Calculated properties

Si: silicon with 2 B and 1 N added, and 2 Si removed, in charge state −1, structure dc3f91; PBEsol; E_rel (start = 0): 0.05 eV
HfO2: monoclinic HfO2 with 2 Al and 2 H added, and 2 Hf and 1 O removed, in charge state +2, structure b5475f; PBEsol; E_rel (start = 0): -0.19 eV